DFT results

2H-NbS2, Ca(Nb) center, 1 in every 8 substituted
functional: MACE-MPA-0 (machine-learned potential)
remark: doubtful: it includes the strain energy of another functional's geometry
substitution energy: 1.41 eV

Ge3Sb2SeTe5 (space group P1), Sn(Ge) center (site 2 of 3), 1 in every 9 substituted
functional: rVV10
substitution energy: -0.33 eV

γ-GeMg2O4, Si(O) center, 1 in every 32 substituted
functional: MACE-MPA-0 (machine-learned potential)
substitution energy: 8.73 eV

R-phase BiFeO3, Y(Bi) center, 1 in every 8 substituted
functional: DFT-HSE06
substitution energy: -6.31 eV

Ir2MgMo (space group P4/mmm), W(Mo) center, 1 in every 8 substituted
functional: DFT-r2SCAN
substitution energy: -0.04 eV

AgNi2Zr2 (space group P4/mbm), Al(Ni) center, 1 in every 12 substituted
functional: SevenNet-l3i5 (machine-learned potential)
substitution energy: 0.49 eV

Ta5W3 (space group P4/mmm), Zr substituting for Ta (site 3 of 3), 1 in 20
functional: DFT-r2SCAN
substitution energy: 0.80 eV

ordered HfSe1.5Te0.5 (space group P3m1), Sb(Te) center (site 1 of 2), 1 in every 8 substituted
functional: r2SCAN+D3(BJ)
substitution energy: 1.53 eV

wurtzite CdSe, Re(Cd) center, 1 in every 18 substituted
functional: DFT-PBEsol
remark: doubtful
substitution energy: 4.47 eV

ordered Mg2.5Zn0.5Ga (space group P63/mmc), Ca(Mg) center (4-fold site), 1 in every 30 substituted
functional: r2SCAN+SOC
remark: doubtful: it includes the strain energy of another functional's geometry
substitution energy: -0.31 eV

Al2Cu2Pd2TiZr (space group P-4m2), W(Ti) center, 1 in every 4 substituted
functional: DFT-PBEsol
substitution energy: 2.19 eV

MoTaTiW (space group F-43m), Re(Mo) center, 1 in every 8 substituted
functional: r2SCAN+rVV10
substitution energy: -0.78 eV

SbSc4Te3 (space group C2/m), Se(Te) center (site 1 of 2), 1 in every 18 substituted
functional: DFT-r2SCAN
substitution energy: -0.68 eV

ordered Sn0.3Ge0.3Si0.4 (space group Cm), As(Ge) center (next to 1 Ge, 1 Si and 2 Sn), 1 in every 9 substituted
functional: DFT (LDA)
remark: doubtful: it includes the strain energy of another functional's geometry
substitution energy: 0.44 eV

AlAs5Ga5Sb (space group Pm), Pb(Al) center, 1 in every 4 substituted
functional: DFT-HSE06
substitution energy: 2.22 eV

ordered Ba0.5Ca0.5S (space group P63/mmc), Y(Ca) center, 1 in every 8 substituted
functional: vdW-DF3-opt2
substitution energy: 0.13 eV

ordered La4As2.5P0.5 (space group I-4), K(La) center (9-fold site), 1 in every 16 substituted
functional: DFT-PBEsol
remark: doubtful
substitution energy: 1.52 eV

CrO2Sn (space group P63/mmc), Pb(Sn) center, 1 in every 8 substituted
functional: DFT (LDA)
remark: doubtful: it includes the strain energy of another functional's geometry
substitution energy: 0.45 eV

B2 AuCs, Cu(Au) center, 1 in every 16 substituted
functional: PET-MAD-S 1.6 (machine-learned potential)
substitution energy: 1.73 eV

As6Mg4Rh7 (space group Im-3m), Zn(Mg) center, 1 in every 8 substituted
functional: optB88-vdW
remark: doubtful: it includes the strain energy of another functional's geometry
substitution energy: 1.28 eV

L12 Pt3Sn (space group Pm-3m), Mo substituting for Sn, 1 in 8
functional: DFT-r2SCAN
substitution energy: 1.17 eV

PdRh3 (space group P4/mmm), Ru(Rh) center (next to 12 Rh), 1 in every 24 substituted
functional: DFT-PBEsol
substitution energy: -0.13 eV

Ni6PdPt (space group P4/mmm), Mn(Pd) center, 1 in every 4 substituted
functional: optPBE-vdW
remark: doubtful: it includes the strain energy of another functional's geometry
substitution energy: -0.43 eV

F6MgMnRb2 (space group Fm-3m), Ca(Mg) center, 1 in every 4 substituted
functional: mBEEF
remark: doubtful: it includes the strain energy of another functional's geometry
substitution energy: -0.78 eV

As5Ga7Sb2 (space group Cm), Si(Sb) center (site 1 of 2), 1 in every 6 substituted
functional: DFT-HSE06
substitution energy: 0.77 eV

MgCu2SnTe4 (space group P-42m), I substituting for Te, 1 in 16
functional: DFT-PBEsol
substitution energy: -0.13 eV

Al5Mo (space group C2/c), Mn(Al) center (next to 9 Al and 3 Mo), 1 in every 30 substituted
functional: DFT-PBEsol
substitution energy: 0.34 eV

CIn2La6O (space group Fm-3m), Zn(In) center, 1 in every 8 substituted
functional: DFT-HSE06
remark: doubtful
substitution energy: 1.41 eV

Ga5Al3As6Sb2 (space group Pm), Sn substituting for Sb (next to 1 Al and 3 Ga), 1 in 4
functional: r2SCAN-L
remark: doubtful: it includes the strain energy of another functional's geometry
substitution energy: 0.82 eV

AlB2-type B2Hf (space group P6/mmm), Cr(Hf) center, 1 in every 8 substituted
functional: DFT-r2SCAN
remark: doubtful
substitution energy: 3.49 eV

Ba4Br6O (space group P63mc), Cs(Ba) center (10-fold site), 1 in every 16 substituted
functional: PET-OMat-S (machine-learned potential)
substitution energy: 2.14 eV

CSb2Ta2 (space group R-3m), Nb(Ta) center, 1 in every 14 substituted
functional: r2SCAN+D3(BJ)
substitution energy: -0.17 eV